Calculated properties

ordered Mg0.2Zn0.8Te (I-4m2)
functional: LDA
volume: 28.1 Å³/atom

CdGaPSe (R3m)
functional: HSE06
computed smallest direct gap: 1.523 eV